Simulation summary

Q: What does HSE06 give for tetragonal Ag₂GaSe₄Tl in No. 82?
A: The calculated band gap is 0.7 eV.

Q: What does r2SCAN give for monoclinic BInPt₄ in No. 15?
A: The quadrupole coupling size (B) is 0.465 MHz and the highest NQR line (B) is 0.237 MHz.

Q: What does r2SCAN give for Ta4FeAs in P4/mcc?
A: The site moments (Fe) is 0.16 μB.

Q: What does r2SCAN give for orthorhombic InMg₂Pd₂ in No. 71?
A: The interband ε2 (3 eV) is 12 and the interband ε2 (5 eV) is 4.4.